First-principles data

We ran r2SCAN on Heusler Co2TiAl (remark: not an altermagnet) and found that its maximum spin polarization of the current over all directions is 0.00 %, its maximum altermagnetic splitting ΔE_max is 0.00 eV and its average altermagnetic (AM) splitting of opposite-spin bands is 0.000 eV.

We ran r2SCAN on tetragonal MnSn2O6 (P4_2/mnm, no. 136) (remark: not an altermagnet) and found that its maximum spin polarization of the current over all directions is 0.00 %, its maximum altermagnetic splitting ΔE_max is 0.00 eV and its average altermagnetic (AM) splitting of opposite-spin bands is 0.000 eV.

When K2Cu(CO3)2 (Fdd2) is calculated with r2SCAN+U (remark: not an altermagnet), the maximum spin polarization of the current over all directions is 0.00 %, the maximum altermagnetic splitting ΔE_max is 0.00 eV and the average altermagnetic (AM) splitting of opposite-spin bands is 0.000 eV.

We ran r2SCAN+U on V2O3 (C2/c) (remark: not an altermagnet) and found that its maximum spin polarization of the current over all directions is 0.00 %, its maximum altermagnetic splitting ΔE_max is 0.00 eV and its average altermagnetic (AM) splitting of opposite-spin bands is 0.000 eV.

When Fe13Si3 (Pm-3m) is calculated with r2SCAN (remark: not an altermagnet), the maximum spin polarization of the current over all directions is 0.00 %, the maximum altermagnetic splitting ΔE_max is 0.00 eV and the average altermagnetic (AM) splitting of opposite-spin bands is 0.000 eV.

We ran r2SCAN+U on alpha-Sr2V2O7 (remark: not an altermagnet) and found that its maximum spin polarization of the current over all directions is 0.00 %, its maximum altermagnetic splitting ΔE_max is 0.00 eV and its average altermagnetic (AM) splitting of opposite-spin bands is 0.000 eV.

When orthorhombic Mn6SiB2 (Immm, no. 71) is calculated with r2SCAN (remark: not an altermagnet), the maximum spin polarization of the current over all directions is 0.00 %, the maximum altermagnetic splitting ΔE_max is 0.00 eV and the average altermagnetic (AM) splitting of opposite-spin bands is 0.000 eV.

We ran r2SCAN on tetragonal MnFe3Al4 (I4/mmm, no. 139) (remark: not an altermagnet) and found that its maximum spin polarization of the current over all directions is 0.00 %, its maximum altermagnetic splitting ΔE_max is 0.00 eV and its average altermagnetic (AM) splitting of opposite-spin bands is 0.000 eV.